First-principles data

r²SCAN+U run on NiK2TeO6 (space group P-3m1, #164), (10-10) face, spin polarization neglected finished: valence band maximum below the vacuum level = 5.64 eV
hybrid DFT (HSE06) run on WBa3Rb5Sb3O16 (space group P1, #1) finished: calculated smallest direct band-gap energy Eg,dir = 4.71 eV, calculated electronic band gap Eg with SOC included = 4.72 eV
r²SCAN+rVV10 run on AgAl2Br8 (space group C2/m) finished: incompressibility = 10 GPa
r²SCAN+D4 run on Nb4Bi4O15Cl2 (space group P-1, #2) finished: net spin moment = 0.00 Bohr magnetons per atom